Simulation summary

## gas-phase dissociative electron attachment e⁻ + BMeI2 → BI2 + CH3⁻
CCSD(T)//ωB97X-D3(BJ) results
remark: not checked against measurements
thermochemical threshold energy at 0 K: 4.25 eV

## gas-phase dissociation ZnMe(NHtBu)⁻ → Zn(NHtBu) + CH3⁻
ωB97M-V//ωB97X-D3(BJ) results
remark: not checked against measurements; the ion is at best metastable
dissociation energy at 0 K: 2.85 eV

## TiN (Fm-3m), Mn substituting for Ti at the unstable stacking fault for 1/2[1-10] slip on (110)
PBEsol on r2SCAN geometries results
remark: not checked against measurements; this method finds another magnetic state
segregation energy (on the site nearest the fault plane, negative if bound): -0.778 eV

## monoclinic Nb6C5
RPBE//rev-vdW-DF2 results
remark: not checked against measurements
formation energy: -0.60 eV per atom

## the gas-phase reaction Ti(NEt2)4 + SiH4 → TiH(NEt2)3 + SiH3(NEt2)
r2SCAN-D4//PBE0-D3(BJ) results
remark: not checked against measurements
reaction enthalpy at 298 K: 53.1 kJ/mol

## bimolecular oxidative-addition reaction between PtCl2(CO)(g) and H2(g) producing PtH2Cl2(CO)(g)
transition-state theory with Eckart tunneling on ωB97M-V//ωB97X-D3(BJ) results
remark: this method missed its lab check on rates; overstated, as the saddle lies below the reactants; may be far slower at low pressure
log10 of the rate constant in cm³ molecule⁻¹ s⁻¹ (100 °C, high-pressure limit): -10.2
log10 of the rate constant in cm³ molecule⁻¹ s⁻¹ (200 °C, high-pressure limit): -10.4
log10 of the rate constant in cm³ molecule⁻¹ s⁻¹ (300 °C, high-pressure limit): -10.6
log10 of the rate constant in cm³ molecule⁻¹ s⁻¹ (400 °C, high-pressure limit): -10.7

## ion-pair production in the gas phase (e + LuCl3 → LuCl2⁺ + Cl⁻ + e)
B2GP-PLYP-D3(BJ)//ωB97X-D3(BJ) results
remark: not checked against measurements
thermochemical threshold energy at 0 K: 8.63 eV

## amorphous HfO2 with 6.7 OH per nm², reaction [C4H10O3P]H* + Ru(EtCp)2 → [C4H10O3P]Ru(EtCp)* + EtCpH (Ru(EtCp)2 = bis(ethylcyclopentadienyl)ruthenium) at a full inhibitor layer of butylphosphonic acid (bound by BuPO3H2 + OH* → PC4H10O3* + H2O; 3.3 per nm²), 1.19 nm² cell
HSE06-D3(BJ)//r2SCAN+rVV10 results
remark: not checked against measurements; from a constrained structure, not a true saddle; one patch of a glass that a learned potential made
transition-state energy (relative to the separated reactants): 2.23 eV
activation barrier (from the adsorbed state): 3.02 eV